With PBE, we obtain for ScVCrB6 (Pmma) an atomic volume of 8.6 Å^3/atom. With r2SCAN+rVV10, we obtain for Mn2Ni2Al (I4/mmm) a net spin moment of 0.00 μ_B/atom. With HSE06+D3, we obtain for Hg3(AsO4)I (Cc) an atomic volume of 17.6 Å^3/atom. Calculations on Cu3BSe4 (I-42m) with HSEsol yield a mass per unit volume of 5.94 g cm⁻³. With r2SCAN+D4, we obtain for tetragonal WO3 (P4/ncc) a theoretical E_g of 1.56 eV. Experimentally, WO3 (P21/c) has a band gap of 2.7 eV (n-type). With r2SCAN+U, we obtain for Ac2NiPdO6 (Fm-3m) an atomic volume of 12.6 Å^3/atom. With PBE, we obtain for Mg2MnN3 (Cmc21) a ΔH_f of -0.54 eV atom⁻¹. With r²SCAN, we obtain for Ta2FeCAs (Cmcm) an atomic volume of 13.8 Å^3/atom. With r²SCAN, we obtain for Hf2MoBe3 (P63/mmc) a ΔH_f of -0.04 eV atom⁻¹. Calculations on Ba4Bi2O9 (P-3m1) with r²SCAN yield a net spin moment of 0.00 μ_B/atom. Calculations on K2MnV2O7 (P-421m) with r2SCAN+U (remark: the magnetic order is undecided) yield a net spin moment of 0.00 μ_B/atom. With r²SCAN, we obtain for LiYSi (P63/mmc) a net spin moment of 0.00 μ_B/atom. Calculations on Li2SiH4Cl2 (P3) with r2SCAN+rVV10 yield a net spin moment of 0.00 μ_B/atom. With r²SCAN, we obtain for Ca2MnPtSi (Cmcm) an atomic volume of 21.6 Å^3/atom. With r²SCAN, we obtain for ScRhBi (F-43m) a mass per unit volume of 9.00 g cm⁻³, a crystal binding energy relative to isolated atoms of 4.71 eV atom⁻¹ and an electronic density of states at the Fermi level N(E_F) of 0.86 per eV per atom. With r²SCAN, we obtain for a Sr2TiO4(130) slab (Pnma) a surface energy of 0.94 J m-2. With r2SCAN0, we obtain for LiPF6 (P312) an atomic volume of 10.1 Å^3/atom. Calculations on anticotunnite Li2O with r²SCAN yield a net spin moment of 0.00 μ_B/atom. Calculations on SrIrO4 (P2/c) with r²SCAN yield a ΔH_f of -1.59 eV atom⁻¹. With r2SCAN+U, we obtain for SrCoSi2O6 (C2/c) a mass per unit volume of 4.25 g cm⁻³ and a formation energy with respect to competing phases of 0 meV/atom. Calculations on GdNiBC (P4/nmm) with r²SCAN yield an atomic volume of 12.3 Å^3/atom. Calculations on AgIn3Te5 (C222) with r²SCAN yield a ΔH_f of -0.42 eV atom⁻¹. With PBE, we obtain for LuGa(BO3)2 (R-3) a mass per unit volume of 5.90 g cm⁻³, a formation energy with respect to competing phases of 1 meV/atom and a crystal binding energy relative to isolated atoms of 6.38 eV atom⁻¹. With HSE06, we obtain for Li3CuS2 (Pn-3m) a theoretical direct gap E_g^dir of 2.71 eV.